Computed values

ZrTa2Fe3 (P4/mmm), no spin by TM (remark: doubtful: it includes the strain energy of another functional's geometry) → ΔE relative to the FM-initialized calculation 114.9 meV per Fe atom
CsKInBi (R3m) by PBEsol → hole eff. mass (directional harmonic avg.) 0.630 m0, Hill-averaged shear modulus GH 4.90 GPa, VRH Young's modulus 12.69 GPa, stiffness matrix element C11 15.83 GPa, stiffness matrix element C12 9.62 GPa
Fe2NiPt (P4/mmm) by PBEsol → bulk modulus B 216 GPa
CsSe3Cl (R3m) by PBEsol → electron band mass 2.41 m0